Simulation summary

Crystal, Space group, System, Functional, Remark, Result
otherwise H-terminated 4H-SiC(0001) with bilayer steps, -, "reaction H2(g) + Cl* → H* + HCl(g) (exchange with a surface group; the two bonds swap partners) at a surface C atom at a step's edge, H* on an C next to the site, 2.62 nm² cell", r2SCAN+rVV10, other bonds change too, "d(H-C) of the new bond, product 1.10 Å"
NO adsorbed on the Rh(111) surface, -, -, r2SCAN+rVV10//rev-vdW-DF2, the same calculation in rev-vdW-DF2 missed its lab check on binding energies; the slab's lower magnetic state isn't used, free energy of adsorption with harmonic vibrational contributions at 200 °C and 10 Pa -1.51 eV; free energy of adsorption with harmonic vibrational contributions at 300 °C and 10 Pa -1.26 eV; free energy of adsorption with harmonic vibrational contributions at 400 °C and 10 Pa -1.01 eV
gas-phase dissociative electron attachment e⁻ + Zr(MeCp) → Zr + MeCp⁻, -, -, PBE0-D3(BJ)//ωB97X-D3(BJ), not checked against measurements; a ground state's spin is unsure; an atom's spin-orbit lowering may be too small, thermodynamic threshold (T = 0 K) 2.80 eV
low-density amorphous InGaZnO4 (5.53 g/cm³), -, "O atom (neighbours Zn at 2.02 Å (which has 3 O), In at 2.14 Å (5 O), In at 2.26 Å (5 O), In at 2.30 Å (6 O); 2.39 Å from the defect) at an O vacancy holding one H (charge +1; as H on metal; the missing O was bonded to 1 In and 2 Zn; nearest metals Zn at 1.5 Å, Zn at 1.6 Å, In at 2.5 Å, Ga at 2.9 Å and Zn at 3.4 Å)", DFT-r2SCAN, "not checked against measurements; a learned potential made the glass; without the cell's charged background, about 0.2 eV higher per unit of positive charge; with the core hole its sign may differ", "initial-state oxygen 1s core-electron binding energy minus its mean value in the film without defects 0.10 eV; O 1s binding energy shift without final-state effects, relative to the same atom in the absence of the defect 0.67 eV"
"unsupported ZnO(110) film (NaCl structure, Fm-3m, 7 cation layers)", -, uncovered surfaces, r2SCAN+rVV10, not checked against measurements, energy of the crystal that it was cut from relative to the bulk wurtzite (P63mc) phase 148.0 meV per cation
zirconium, "P6_3/mmc, no. 194", "O–vacancy complex, vacancies in thermal equilibrium, O2 partial pressure of 1 bar, neglecting compound formation", RPBE on rescaled r2SCAN geometries, "not checked against measurements; a site further from the vacancy may bind it more; beyond the dilute limit, so only a formal value", common logarithm of the equilibrium O-to-host atom ratio in solid solution at 100 °C 37.6; common logarithm of the equilibrium O-to-host atom ratio in solid solution at 400 °C 19.2; common logarithm of the equilibrium O-to-host atom ratio in solid solution at 800 °C 10.7
surface reaction cyclo[CCCHCHCH](a) → CCHCHCHC(a) on the Ru(10-11) facet, -, -, r2SCAN+rVV10//rev-vdW-DF2, not checked against measurements, reaction energy with each species adsorbed separately -1.11 eV
(10-14) NiCl2 surface, -, "reaction Ni(hfac)* + Cl* + Hhfac(g) → Ni(hfac)2* + HCl(g) at a top Ni atom (originally bonded to 5 Cl), in-plane supercell area: 1.44 nm2", HSE06-D3(BJ)//r2SCAN+rVV10, not checked against measurements; crowded by its periodic images, ΔE_rxn for the ligand-uptake step 0.37 eV
a-InGaZnO (In:Ga:Zn = 5:1:6), -, "Zn atom (bonded to 4 O; 2.48 Å from the defect) at interstitial H (charge +1; as a hydroxyl; nearest metals Zn at 2.4 Å, Zn at 2.5 Å, In at 2.5 Å, Zn at 2.5 Å and Ga at 2.6 Å)", HSE06 on r2SCAN geometries, such values missed their lab check; a learned potential made the glass, ⁶⁷Zn C_Q 25.9 MHz
otherwise clean AlN(10-10) surface, -, "reaction C2H5* + H* → C2H6(g) (recombinative desorption) at two bonded surface atoms (Al-C2H5 and N-H), 1.23 nm² simulation cell", ωB97M-V//r2SCAN+rVV10, r2SCAN+rVV10 missed its lab check on barriers, E_act 2.07 eV; reverse activation energy from the adsorbed products 0.93 eV
cobalt monoaluminide, "Pm-3m, no. 221", "freestanding 3.02-nm-thick (111)-oriented thin film, 37 atomic planes, both outermost planes Al, [10-1] transport at 300 K", DFT-PBEsol, not checked against measurements, ballistic conductance normalised to width 16.3 G₀/nm; ballistic conductance per unit cross-sectional area 0.419 ×10¹⁵ S/m²; ratio of ballistic conductance per cross-sectional area to that of the bulk 0.962; ratio of electrical conductivity to that of the bulk for a common constant relaxation time 0.709
TiN, Fm-3m, "A step (close-packed, with a square microfacet) on the N-ended (111) surface, unreconstructed, one layer high, from the vicinal (335) surface with terraces 9.5 Å wide, lowest-energy edge termination in PBEsol at midway chemical potentials, whose least coordinated atom is N with 3 neighbours, with 0.33 fewer N atoms per period than the crystal and its terraces would have", DFT-PBEsol, -, "reduction in step energy per period due to relaxation -1147 meV; broken-bond count per step-edge repeat length (terrace contribution subtracted, neighbour cut-off 2.53 Å) 0.0; period along the step edge 2.98 Å; step height 2.43 Å"
gas-phase elimination of atomic chlorine from InCl2(NSi2H6)⁺ yielding InCl(NSi2H6)⁺, -, -, ωB97M-V//ωB97X-D3(BJ), not checked against measurements; the ion is at best metastable, ΔE of dissociation at 0 K 2.05 eV
elemental silicon-I, -, "As at an interstitial site (As_{i}), at the energy minimum of the migration path", DFT-r2SCAN, this method missed its lab check, "lowest principal value of the elastic dipole tensor for q = -1, EF = E_VBM (positive = expansive) 3.5 eV; intermediate principal value of the elastic dipole tensor (positive = expansive) for charge state -1, Fermi level at the VBM 6.0 eV; maximum eigenvalue of the elastic dipole tensor Pij for q = -1 and EF = E_VBM (positive = expansive) 23.5 eV"
the reaction H2* → 2 H* on Mo(110) precovered with 7.1 F per nm², -, 1.12 nm² cell, optB88-vdW//rev-vdW-DF2, "the same calculation in rev-vdW-DF2 missed its lab check on clean surfaces' barriers; the layer rearranges into a higher form than its reference, and a lower one may exist; the saddle has no imaginary mode on a rigid slab; the saddle is mainly another motion than the bond's breaking", activation barrier relative to the adsorbed reactant 0.07 eV
rutile-type TiO2, -, "(100) film at -0.5% biaxial strain, space group Pnnm", DFT-PBEsol, not checked against measurements; its symmetry isn't settled, "deformation energy vs. the unstressed lattice 1.6 meV per formula unit; avg. in-plane stress (tensile +, compressive −) -1.5 GPa"
gaseous Ir(acac), -, name: (acetylacetonato)iridium, B2GP-PLYP-D3(BJ)//ωB97X-D3(BJ), not checked against measurements; spin-contaminated, vertical first electron affinity 0.06 eV
gaseous RuCl3Br, -, name: bromotrichlororuthenium, CCSD(T)//ωB97X-D3(BJ), not checked against measurements; a ground state's spin is unsure, VIE 9.40 eV; first adiabatic ionization energy 9.42 eV; vertical first electron affinity 2.94 eV; adiabatic EA 4.16 eV
a-SiO2 slab with 4.1 surface OH per nm², -, "MoCl5 adsorbed on a full inhibitor layer of tris(dimethylamino)(methyl)silane (bound by SiMe(NMe2)3 + H* → SiC5H15N2* + C2H7N; 1.4 per nm²), less one molecule per cell,, 1.45 nm² periodic slab model", optB88-vdW//r2SCAN+rVV10, not checked against measurements; one patch of a glass that a learned potential made; the slab has a lower form, "molecular adsorption energy, E(surface + molecule) − E(surface) − E(molecule) -1.46 eV"
gas-phase reaction CH3C(CH2)OH → CH3CCH + H2O, -, -, CCSD(T)//PBE0-D3(BJ), the same calculation in ωB97M-V missed its lab check on main-group barriers, activation enthalpy at 298 K (one step) 331.4 kJ/mol
the aqueous reaction H2O + [GeF5]⁻ → HF + [GeF4(OH)]⁻, -, "undissociated molecules at 1 mol/L in pure water, no explicit solvent", r2SCAN-D4/SMD//B3LYP-D4, checked against only a few measurements; the continuum hydrates HF too weakly, Gibbs free energy change for the reaction at 25 °C 25.1 kJ/mol
gaseous Rh(CO)2(NO), -, name: dicarbonyl(nitrosyl)rhodium, binary-encounter-Bethe (BEB) theory on Hartree-Fock orbitals with an ωB97M-V threshold, not checked against measurements; Hartree-Fock's electronic state may differ from DFT's, total electron-impact ionization cross section at the peak 12.9 Å²; electron impact energy at maximum σ_ion 94 eV
one Zr-for-Al substitution 5.8 Å deep in RuAl(100) with Al termination, -, -, rev-vdW-DF2, this method missed its lab check on pure metals, Zr_Al defect formation energy with chemical potentials from solid Zr and solid Al -0.12 eV
organosilicate glass (SiCOH) with one methyl group to three Si (modelled as Si30C10O55H30), -, "reaction Si-CH3 + H2 → Si-H + CH4 of one molecule with one Si-CH3 bond, at one 1.83 Å bond picked for a low product, with the attacked Si bonded to 3 O and 1 C, and the leaving C to 3 H and 1 Si at angles of 110°, 111° and 112° to the bond, at the transition state", r2SCAN+rVV10, the glass is a bond-switching model; other bonds change too, partial charge of the attacked silicon from Bader analysis 3.20 e; net Bader charge on the departing C -0.58 e; net Bader charge on the reacting molecule's attacking H -0.47 e; Bader charge q(H) of the transferred atom 0.12 e
Sr3Al2Si2, "Immm, no. 71", "r²SCAN geometry, a < b < c setting", r2SCAN + Boltzmann transport with a constant relaxation time, this method missed its lab check on Hall coefficients for a constant mean free path; a component's sign depends on the scattering that is assumed; so anisotropic that a polycrystal's value can lie far from the mean, "low-field ordinary Hall constant at 295 K for a field applied along the a direction (positive if hole-like) 8.93 ×10⁻¹⁰ m³/C; ordinary RH (B ∥ b, B → 0, 295 K) 0.213 ×10⁻¹⁰ m³/C; low-field ordinary Hall coefficient RH at 295 K for B ∥ c 5.49 ×10⁻¹⁰ m³/C; ordinary Hall coefficient R0 in the weak-field limit at 295 K, averaged over directions (negative for electron-like carriers) 4.88 ×10⁻¹⁰ m³/C"
SiCl(CH3)2 adsorbed on the Cu(111) surface, -, -, rev-vdW-DF2, -, nearest-neighbour Si_ads–Cu_surf distance 2.48 Å; nearest-neighbour Cl_ads–Cu_surf distance 2.57 Å; carbon–silicon bond length in the adsorbate 1.89 Å; silicon–chlorine bond length in the adsorbate 2.19 Å
Al_Ni at the Σ5 (310)[001] STGB of CsCl-type NiAl, -, "most stable site, one antisite atom per 0.78 nm²", DFT-r2SCAN, -, Al antisite to nearest Ni separation 2.25 Å; minimum Al-Al interatomic distance measured from the antisite atom 2.60 Å; Al antisite Bader charge 0.92 e; site volume of the Al antisite atom by Voronoi analysis 14.4 Å³
Si2H6(ads) → SiH3SiH2(ads) + H(ads) on Si-terminated Mo3Si(110), -, -, rev-vdW-DF2, not checked against measurements; an adsorbate has partly split, reaction energy with each species adsorbed separately -0.41 eV
tantalum disilicide, "P6_222, no. 180", Mg at an interstitial site (Mg_{i}), optB86b-vdW on r2SCAN geometries, not checked against measurements; it pushes an atom of Si off its site, "dissolution energy of Mg, referenced to bulk Mg 5.03 eV"
bare C54-TiSi2(001), -, "Cl atom (bonded to Ti of the surface; one of 3 alike) of reacted Si2Cl6 (split into Cl2Si2 (on Si and Ti), 3 × Cl (on Ti) and Cl (on Si and Ti)), coverage 0.64 per nm²", r2SCAN ΔSCF on r2SCAN+rVV10 geometries, "its lab check passed, but had no case like this; the thin slab distorts; the surface is metastable, as it has a lower form; other products may be lower", Cl 2p3/2 XPS peak position on a Fermi-referenced binding-energy scale calibrated with one measured line 197.75 eV
"surface reaction CH2C(CH2)NCHC(a) → CH2C(CH2)N(a) + CHC(a) over Ni-terminated Ni2Si(100) (δ phase, axes b < a < c)", -, -, RPBE//rev-vdW-DF2, not checked against measurements; the surface itself rearranges, reaction energy with each species adsorbed separately -0.05 eV
hydroxylated (0001) surface of α-Al2O3 with a bridging OH density of 15.3 nm⁻², -, "Br atom (bonded to Hf; accepting 2 H bonds from O; one of 4 alike) of intact adsorbed HfBr4, adsorbate coverage of 0.73 per nm²", PBEsol ΔSCF on r2SCAN+rVV10 geometries, "its lab check passed, but had no case like this", bromine 3d5/2 ionisation energy referred to the adsorbate-free surface's vacuum level after calibration against a single measured line 72.49 eV